DFT results

GaAl2P3 [Cc], Pd on Al's site
functional: r2SCAN, against HSE06's band edges
defect's donor level, below the conduction-band bottom: 1.53 eV
defect's acceptor level, above the valence-band top: 1.13 eV
defect's deepest level, from the nearer band edge: 1.13 eV

ZrSnO4 [Cmmm], Sn-site Te
functional: r2SCAN, against HSE06's band edges
defect's donor level, below the conduction-band bottom: 1.32 eV
defect's deepest level, from the nearer band edge: 1.32 eV

Ga4SnO8 [C2/m], Si at an interstitial site
functional: r2SCAN, against HSE06's band edges
defect's donor level, below the conduction-band bottom: 0.30 eV
defect's deepest level, from the nearer band edge: 1.67 eV

BaSrO2 [R-3m], S at an interstitial site
functional: r2SCAN, against HSE06's band edges
defect's donor level, below the conduction-band bottom: 2.38 eV
defect's acceptor level, above the valence-band top: 2.91 eV
defect's deepest level, from the nearer band edge: 1.62 eV

Ag2CdSiS4 [Pmn21], interstitial H
functional: r2SCAN, against HSE06's band edges
defect's donor level, below the conduction-band bottom: 0.69 eV
defect's deepest level, from the nearer band edge: 0.69 eV
defect's acceptor level, above the valence-band top: 1.52 eV
formation energy of interstitial H⁺ at the valence-band top: 0.38 eV

rhombohedral BiAlO3, Cu at an interstitial site
functional: r2SCAN, against HSE06's band edges
defect's donor level, below the conduction-band bottom: 0.26 eV
defect's deepest level, from the nearer band edge: 1.79 eV
defect's acceptor level, above the valence-band top: 3.88 eV

AgMg2GaTe4 [I-42m], K at an interstitial site
functional: r2SCAN+rVV10, against HSE06's band edges
defect's donor level, below the conduction-band bottom: 0.54 eV
defect's deepest level, from the nearer band edge: 0.54 eV

zinc silicate phase IV, Cl at an interstitial site
functional: r2SCAN, against HSE06's band edges
defect's donor level, below the conduction-band bottom: 2.19 eV
defect's acceptor level, above the valence-band top: 2.46 eV
defect's deepest level, from the nearer band edge: 2.19 eV

Be2SnGeP4 [I-4], Sn-site Co
functional: r2SCAN, against HSE06's band edges
defect's donor level, below the conduction-band bottom: 1.46 eV
defect's acceptor level, above the valence-band top: 0.59 eV
defect's deepest level, from the nearer band edge: 0.62 eV

Bi14MoO24 [P1], interstitial N
functional: r2SCAN, against HSE06's band edges
defect's donor level, below the conduction-band bottom: 1.93 eV
defect's acceptor level, above the valence-band top: 1.87 eV
defect's deepest level, from the nearer band edge: 1.87 eV

CdZnSi2P4 [I-4], Cl at an interstitial site
functional: r2SCAN, against HSE06's band edges
defect's donor level, below the conduction-band bottom: 0.62 eV
defect's deepest level, from the nearer band edge: 0.62 eV

CuIn2AsS2 [I-4m2], H at an interstitial site
functional: a hydrogen-like model (on r2SCAN's band mass)
remark: a hydrogen-like estimate
defect's donor level, below the conduction-band bottom: 0.01 eV
defect's deepest level, from the nearer band edge: 0.01 eV